Calculated properties

Crystal; Method; Energy difference ΔE with respect to the starting configuration [eV]
Si: the Si(001) surface with 2 F and 1 Si added, structure ca9579; PBEsol; -3.19